Calculated properties

When Zn3Cd2S4Se (Cm) is calculated with PET-MAD-S 1.6 (machine-learned potential), the shear modulus (Hill average) is 24.81 GPa, the Young's modulus (Hill average) is 66.10 GPa, the highest zone-centre vibration of the computed cell is 322.2 cm⁻¹, the energy of mixing from Cd5S4Se and Zn5S4Se in the Imm2 structure is 9.222 meV/atom, the Poisson's ratio (Hill average) is 0.332 and the longitudinal speed of sound in a polycrystal is 4.597 km/s. When MnFe3 (Cmmm) is calculated with PET-OMat-S (machine-learned potential), the shear modulus (Hill average) is 80.80 GPa, the Young's modulus (Hill average) is 207.7 GPa, the Poisson's ratio (Hill average) is 0.285, the longitudinal speed of sound in a polycrystal is 5.728 km/s, the transverse speed of sound in a polycrystal is 3.139 km/s and the elastic Debye temperature is 464.9 K. When Mg₃SnSi₂N₆ (P31m, no. 157) is calculated with GGA-PBE, the shear modulus (Hill average) is 75.88 GPa, the Young's modulus (Hill average) is 192.7 GPa, the highest zone-centre vibration of the computed cell is 985.0 cm⁻¹, the energy of mixing from MgSnN2 and MgSiN2 in the P3m1 structure is -41.38 meV/atom, the Poisson's ratio (Hill average) is 0.270 and the longitudinal speed of sound in a polycrystal is 7.926 km/s. We ran PET-OMat-S (machine-learned potential) on GaAl₅As₃P₃ (Pmm2, no. 25) and found that its shear modulus (Hill average) is 42.70 GPa, its Young's modulus (Hill average) is 107.1 GPa, its highest zone-centre vibration of the computed cell is 420.2 cm⁻¹, its energy of mixing from GaAl5As6 and GaAl5P6 in the Pmm2 structure is 7.151 meV/atom, its Poisson's ratio (Hill average) is 0.254 and its Vickers hardness (empirical estimate) is 6.448 GPa.